First-principles data

* Ca and Si co-doped wurtzite AlN (4.17% and 4.17% of cation sites, respectively), fully relaxed, single Al44Ca2Si2N48 SQS: HSE06 hybrid DFT static permittivity perpendicular to c (at fixed strain) 7.96, static permittivity along c (at fixed strain) 9.43
* H3O⁺-mediated hydrolysis of the Si–O bond of the SiO_xN_y model cluster Si(NH2)(OH)2-OSiH3 in water, 3 extra explicit H2O, [etchant] = 1 M, associative pathway: B3LYP-D4/C-PCM (remark: this method missed its lab check; probably overstates the barrier, as another protonated group would leave first) Gibbs energy rise at 25 °C (between the two points that set ωB97M-V's barrier) 31.9 kJ/mol
* Al(111) slab, initially bare, with F surface coverage of 1.2 atoms per square nanometre, periodic surface cell, 0.83 nm² in area: r²SCAN+rVV10 (remark: from a provisional projection) mean ICOHP of the intact back bonds to Al before the modification (surface Al bonded to 1 F of the added atoms) -1.97 eV, mean ICOHP of the intact back bonds to Al after the modification (surface Al bonded to 1 F of the added atoms) -1.62 eV
* atomic F on the Si-terminated CoSi2(111) surface, 2.0 F atoms/nm², most stable site: BEEF-vdW on rescaled rev-vdW-DF2 geometries (remark: the same calculation in rev-vdW-DF2 missed its lab check on pure metals; the thin clean slab is slightly more stable with its upper planes slid) adsorption energy (F taken from gaseous HF minus ½ H2, negative if exothermic) -1.18 eV